compound  symmetry  system  theory  remark  result
LiCu2As2 (lithium copper arsenide)  #139  -  r2SCAN  -  net moment 0.00 μB/atom
ThIrP (thorium iridium phosphide)  #187  wavelength: 633, thickness: 10  PBEsol  -  least plasma energy over polarisations 3.18 eV; ratio of the second-greatest to the greatest of the three principal plasma energies 0.82; reflectance at 633 nm 46 %; plasmonic quality −ε1/ε2 at 633 nm 0.00; lightness L* 69; redness a* 6
AgBTe2  I-42d  -  r2SCAN  -  electronic permittivity 10.29
K4Li3Be3(BF4)F12  #9  -  r2SCAN+rVV10  without LO-TO splitting  top optical phonon 1088 cm-1
SrSnO3  Imma  -  r2SCAN  -  energy of formation -2.48 eV/atom
CaB2C6  #191  -  PBEsol, Reuss's bound at 300 K  -  Reuss bulk modulus at 300 K by PBEsol 95.3 GPa
AlP  P42/mnm  -  r2SCAN  -  net moment 0.00 μB/atom
NaB2PO6  #78  -  r2SCAN  -  density 2.88 g/cm³; energy above competing phases 102 meV/atom; cohesive energy 5.80 eV/atom
Cd4BeS5 (cadmium beryllium sulfide)  #82  -  r2SCAN  -  mean electron mass 0.20 m_e
BiInMoO6 (bismuth indium molybdenum oxide)  #29  -  r2SCAN  -  largest coupling of a shear thickness vibration 21.3 %; largest transverse coefficient e31,f of a clamped film 1.35 C/m²; largest harvesting figure e31,f²/ε 7.0 GPa
Pb3GeS4  R3m  -  a calculation of effective masses (r2SCAN on HSE06's structure, without spin-orbit coupling)  -  hole mass in the lightest direction 0.30 mₑ; hole mass in the heaviest direction 0.33 mₑ; holes' distance to the next band at their edge 0.57 eV; electrons' least distance to the next band, among the states near their edge 0.37 eV; holes' least distance to the next band, among the states near their edge 0.52 eV; greatest mass of either carrier in any direction in r2SCAN 0.33 mₑ
ThMgAlH (thorium magnesium aluminum hydride)  #187  -  r2SCAN  -  net moment 0.00 μB/atom